DFT results

| crystal | symmetry | case | method | remark | ⁶¹Ni anisotropic hyperfine interaction constant b (A∥ = a + 2b) [MHz] |
|---|---|---|---|---|---|
| rutile GeO2 | P42/mnm | Ni on Ge's site, charge -1, spin 1/2, about D2h symmetry, nucleus: Ni with 6 O at 1.88 to 2.00 Å, part of the defect and with the most spin | DD-PBE0 on HSE06 geometries | transition-metal guests' couplings missed their lab check; the orbital term is left out, and may be large | -76.9 |